DFT-r2SCAN predicts that the Mg_V defect in vanadium aluminium carbide MAX phase (substitution level 1/16) has a DOS near E_F (about ±0.4 eV) of 0.508 states/eV per atom. HSE12s gives In substituting for Al in Ca2Rh3Al (R-3m) (1 in 4) a DOS near E_F (about ±0.4 eV) of 0.390 states/eV per atom. AM05 predicts that MnFe3 (P63/mmc) has a DOS near E_F (about ±0.4 eV) of 1.177 states/eV per atom and a largest local magnetic moment (spin contribution) of 0.001 μ_B. DFT-r2SCAN predicts that the neutral Au_i defect in Au3Zr (Pmmn, no. 59) (simulation box of 32 atoms) has a DOS near E_F (about ±0.4 eV) of 0.387 states/eV per atom. DFT (LDA) gives the N_C defect in yttrium platinum borocarbide (I4/mmm, no. 139) (N doping level: 20%) a DOS near E_F (about ±0.4 eV) of 0.309 states/eV per atom. DFT-HSE06 predicts that Al substituting for Zn in BaZnSn (P63/mmc) (1 in 8) has a DOS near E_F (about ±0.4 eV) of 0.306 states/eV per atom. DFT-r2SCAN predicts that ZrHf2Sc3N6 (C2/m, no. 12) has a DOS near E_F (about ±0.4 eV) of 0.238 states/eV per atom. DFT-PBEsol predicts that the neutral H_i defect in Sc3Si5 (P31m, no. 157) (simulation box of 24 atoms) has a DOS near E_F (about ±0.4 eV) of 0.274 states/eV per atom. DFT-r2SCAN gives FeCo2PtNi4 (P4mm) a DOS near E_F (about ±0.4 eV) of 0.824 states/eV per atom, an electron spin polarization in an energy window around E_F of -63.71 % and a largest local magnetic moment (spin contribution) of 3.086 μ_B. vdW-DF-cx gives a neutral Ir vacancy (next to 2 In and 10 Ir) in Ir7In (Fm-3m) (32-atom cell) a DOS near E_F (about ±0.4 eV) of 0.845 states/eV per atom. rVV10 predicts that MoZrSe4 (Cm, no. 8) has a DOS near E_F (about ±0.4 eV) of 0.388 states/eV per atom. AM05 gives ZnNi2RhSc4 (R-3m, no. 166) a DOS near E_F (about ±0.4 eV) of 0.693 states/eV per atom. SOGGA11 gives the neutral Va_Ca defect in Pd9MnCa2 (P4/mmm, no. 123) (simulation box of 24 atoms) a DOS near E_F (about ±0.4 eV) of 0.943 states/eV per atom, an electron spin polarization in an energy window around E_F of 1.00 %, a net spin magnetic moment per cell of 9.312 μ_B and a largest local magnetic moment (spin contribution) of 3.940 μ_B. MS0 predicts that Hf3Ba3AsP5 (Cm, no. 8) has a DOS near E_F (about ±0.4 eV) of 0.144 states/eV per atom. DFT-PBEsol gives Pd4Ag5 (I4/mmm) (remark: doubtful) a DOS near E_F (about ±0.4 eV) of 0.642 states/eV per atom. MVS gives Ir2MnHf (Pmmm, no. 47) a DOS near E_F (about ±0.4 eV) of 0.268 states/eV per atom and a largest local magnetic moment (spin contribution) of 4.036 μ_B. DFT-HSE06 predicts that Te substituting for B in Cr2B (I4/mcm) (1 in 8) has a DOS near E_F (about ±0.4 eV) of 0.453 states/eV per atom. rVV10 gives the Zr_Nb defect (site 3 of 3) in 4Ha-niobium(IV) selenide (substitution level 1/12) a DOS near E_F (about ±0.4 eV) of 0.749 states/eV per atom. r2SCAN+SOC gives the Au_Ru defect (next to 3 Ir and 9 Ru) in IrRu3 (P-6m2, no. 187) (substitution level 1/27) a DOS near E_F (about ±0.4 eV) of 0.838 states/eV per atom. r2SCAN+rVV10 gives the Fe_Rh defect in RhRuHf2 (Fm-3m, no. 225) (substitution level 1/8) a DOS near E_F (about ±0.4 eV) of 0.624 states/eV per atom, an electron spin polarization in an energy window around E_F of 6.64 %, a net spin magnetic moment per cell of 2.187 μ_B and a largest local magnetic moment (spin contribution) of 1.855 μ_B. DFT (LDA) gives SnAg2GeTe4 (Fmm2, no. 42) a DOS near E_F (about ±0.4 eV) of 0.224 states/eV per atom. DFT-PBEsol gives the Ga_Al defect (next to 5 Al and 6 Cu) in η2-CuAl (substitution level 1/15) (remark: doubtful) a DOS near E_F (about ±0.4 eV) of 0.196 states/eV per atom. DFT (LDA) predicts that the B_N defect in NiCaCN (P4/nmm, no. 129) (substitution level 1/8) has a DOS near E_F (about ±0.4 eV) of 0.343 states/eV per atom. vdW-DF-cx predicts that BiScZrLa2Sb (Imm2, no. 44) has a DOS near E_F (about ±0.4 eV) of 1.347 states/eV per atom and an E_mix (ref. La2Sc2BiSb and La2Zr2BiSb, both I4mm) of 28.45 meV/atom.